Simulation summary

## monoclinic (P21/c) ZrO2 with V on 6.25% of cation sites and N on 3.12% of anion sites, stress-free, one quasi-random Zr30V2O62N2 cell
r²SCAN+rVV10 results
effective coordination number of nitrogen: 1.0
average bond length lav of N: 1.617 Å

## trifluoroacetylacetone (enol) adsorbed on bare monoclinic ZrO2(-111), coverage 0.75 per nm², reacted: split into C5H4O2F3 (on Zr) and H (on O), 1 O-H bond opened
HSE06-D3//r²SCAN+rVV10 results
remark: not checked against measurements; other products may be lower
reactive chemisorption energy, gas-phase reference (negative = exothermic): -2.83 eV

## formation of Mo(PF3)4* and P* from MoP(PF3)4* on the Mo/N-terminated β-Mo2N(001) slab
harmonic transition-state theory on RPBE//rev-vdW-DF2 results
remark: only an estimate, as no saddle converged
log10(k_rev/s⁻¹) at 300 °C, per site at unit coverages: 1.3

## bulk GaSb (F-43m) in which 3.12% of the gallium sites are occupied by germanium (impurity density 5.5×10²⁰ cm⁻³), periodic array of neutral dopants, at the undoped r2SCAN+rVV10 lattice
r²SCAN results
remark: not checked against measurements
(EF − E_CBM)_SOC − (EF − E_CBM)_noSOC for the rigid-band pristine host with the same number of electrons: -0.003 eV

## dissociation of Ni(CH2CHCH2)2* into Ni(CH2CHCH2)* and CH2CHCH2* on the Ni/Si-terminated NiSi(111) surface precovered with 2.6 Si atoms per nm², 1.16 nm² cell
harmonic transition-state theory on RPBE//rev-vdW-DF2 results
remark: may be too fast, as any rise to the separated fragments isn't counted
log10(kf/s⁻¹) at 200 °C: 9.4
log10(kf/s⁻¹) at 300 °C: 10.0
log10(kf/s⁻¹) at 400 °C: 10.4
log10 of the reaction probability per gas-surface collision at 300 °C: -4.3

## the intermediate in the aqueous cleavage of the Si-O bond of Si(OH)2-O in the ring Si(OH)2O(SiH2O) (a cluster model of strained SiO2) by H2PO4⁻, 3 further explicit waters, etchant at 1 mol/L, associative path; at this point: adduct
ωB97M-V/SMD//B3LYP-D4 results
Wiberg bond order between the central Si and the leaving O: 0.47
IAO charge on the central Si atom: 1.86 e
IAO-derived partial atomic charge on the O being displaced: -1.09 e

## Al2Cu (I4/mcm), freestanding (100) thin film (t = 1.1 nm), 11 atomic layers, both faces Al-terminated and cut 1.09 Å above the next Al layer, with 3.5 Cl atoms/nm² adsorbed in an ordered layer on the top face
PBEsol on rescaled r²SCAN geometries results
remark: not checked against measurements; partly reconstructed from the ideal cut
surface binding energy per adsorbed Cl atom with respect to ½ Cl2 (negative if favourable, not ZPE-corrected): -2.39 eV

## rutile GeO2 (P4_2/mnm), Os_Ge, net spin 2 μB at charge 0 and 1 μB at charge -1
r²SCAN results
remark: one charge would lose its carrier to a band; this method missed its lab check
transition level ε(0/1−) measured from the VBM: 2.96 eV
transition level ε(0/1−) measured down from the CBM: -0.45 eV

## aminated monoclinic HfO2(001), with 3.8 bridging NH2 and 3.8 bridging OH per nm², band of the symmetric N-H stretch of NH2 bonded to two Hf (one mode per cell) at the reacting site before the step N-H* + SiMe3(NMe2) → N-SiMe3* + HNMe2, 1.1 nm² cell
rev-vdW-DF2 results
remark: not checked against measurements
infrared intensity per cell for polarization perpendicular to the surface: 1.4 km/mol

## B diffusion in the Σ9 symmetric tilt grain boundary of fcc Ir with (221) boundary plane and [1-10] tilt axis
PBEsol results
remark: the same calculation in r2SCAN missed its lab check
activation enthalpy of diffusion in the [1-10] direction, including any defect formation enthalpy: 0.36 eV
activation enthalpy of diffusion in the [11-4] direction, including any defect formation enthalpy: 3.57 eV
activation energy in the easiest direction minus the bulk value: -2.14 eV
minimum Qgb plus segregation energy, relative to lattice diffusion: -4.04 eV

## w-AlN, W_Al, charge 0, spin 3/2, about Cs symmetry, nucleus: W with 4 N at 2.00 to 2.18 Å, part of the defect and with the most spin
DD-PBE0 on HSE06 geometries results
remark: the ground state is unsure
N↑ − N↓ in the atom's Voronoi cell: 1.952 electrons

## Ge_db (back-bonded to three O) near the interface of a nitrided GeO2 film on a Ge(001) substrate, 5.1 Å into the amorphous GeO2 from interface 1, total charge 0, reaction: Ge• + H2O → Ge-OH + H
r²SCAN results
remark: one path at one site in one model; the released atom ends up bonded, not free; only H's modes are counted; not checked against measurements
ΔE_ZPE‡ (forward, H): -0.203 eV
zero-point energy contribution to the forward reaction barrier for deuterium: -0.144 eV
zero-point shift of the backward barrier, protium: -0.071 eV
ΔZPE‡_rev (D): -0.050 eV
ZPE correction to the reaction energy (H): -0.132 eV
ZPE correction to ΔE_rxn with D in place of H: -0.093 eV